Compound, Symmetry, Method, Remark, Result
beta-ZnP2, P21/c, HSE06 + spin-orbit coupling, -, undoped Seebeck coefficient with scattering by density of states (900 K) -117 μV/K
PtS2, No. 166, r2SCAN + spin-orbit coupling, "The undoped crystal's own electrons and holes change the coefficient by 10 μV/K or more up to 10¹⁸ per cm³ at 900 K, and the second set's often at heavier doping and lower temperature too. Those values hang on the gap, and on giving electrons and holes the same relaxation time. r2SCAN usually makes a gap too narrow. HSE06 gives these bands a gap of 2.11 eV", undoped Seebeck coefficient with scattering by density of states (900 K) -744 μV/K
Ag4SO4Te, No. 198, r2SCAN + spin-orbit coupling, "The undoped crystal's own electrons and holes change the coefficient by 10 μV/K or more up to 10¹⁸ per cm³ at 900 K, and the second set's often at heavier doping and lower temperature too. Those values hang on the gap, and on giving electrons and holes the same relaxation time. r2SCAN usually makes a gap too narrow. HSE06 gives these bands a gap of 1.73 eV; The holes are so heavy that they may hop rather than move in bands, which the calculation assumes", undoped Seebeck coefficient with scattering by density of states (900 K) -631 μV/K
Bi2O2S, No. 58, HSE06 + spin-orbit coupling, -, undoped Seebeck coefficient with scattering by density of states (900 K) -681 μV/K
TlPO4, Cmcm, r2SCAN + spin-orbit coupling, -, undoped Seebeck coefficient with scattering by density of states (900 K) -820 μV/K
cubic PbRbCl3, -, r2SCAN + spin-orbit coupling, -, undoped Seebeck coefficient with scattering by density of states (600 K) 172 μV/K; undoped Seebeck coefficient with scattering by density of states (900 K) 126 μV/K
Au3RbSe2, No. 164, HSE06 + spin-orbit coupling, -, undoped Seebeck coefficient with scattering by density of states (900 K) -267 μV/K
ZnMg2N2, No. 139, HSE06 + spin-orbit coupling, -, undoped Seebeck coefficient with scattering by density of states (900 K) -664 μV/K